Calculated properties

formula	space group	functional	result
Sr4Ir2Zn3	C2/m, monoclinic	r2SCAN	bulk modulus B0 36 GPa
Ni9Cu2Zn	P4/mmm	r2SCAN	hyperbolic bandwidth 0.00 eV; average interband ε₂ between 800 and 2500 nm 43
ScO	P6_3/mmc, hexagonal	r2SCAN	volume-normalized absorption cross section of a small nanosphere in water (400–700 nm) 33 μm²/μm³; volume-normalized absorption cross section of a small nanosphere in water (700–1350 nm) 6.3 μm²/μm³
Ba2Mg4Ge3Si	P-4m2, tetragonal	r2SCAN	CIELAB lightness L* 69; redness (a*) -3; CIELAB b* -11; CIELAB chroma C* 11